DFT results

- interstitial oxygen near the interface between amorphous Al2O3 and the underlying amorphous InGaZnO4, d = 1.5 Å from interface 1 into a-InGaZnO4, bonding: 1 O (q = +2), 1 Al + 1 Ga (q = -2): hybrid DFT (HSE06) (remark: one site in one model; the glass itself may hold the carrier; includes a wider rearrangement of the stack; not converged with the cell's size; this method missed its lab check) thermodynamic charge-state transition energy (+2/+1) measured from the valence band top of amorphous InGaZnO4 0.83 eV, (+2/+1) charge transition level below the CBM of amorphous InGaZnO4 1.80 eV, thermodynamic charge-state transition energy (+2/+1) measured from the valence band top of amorphous Al2O3 0.42 eV, (+2/+1) charge transition level below the CBM of amorphous Al2O3 5.01 eV
- B on Si's site with added H near the interface of amorphous SiO2 on amorphous InGaZnO4 (model 2), 3.0 Å into the amorphous SiO2 from interface 1: TASK (remark: one site in one model; one charge is only metastable; the same calculation in HSE06 missed its lab check) thermodynamic charge-state transition energy (+1/0) measured from the valence band top of amorphous InGaZnO4 -2.38 eV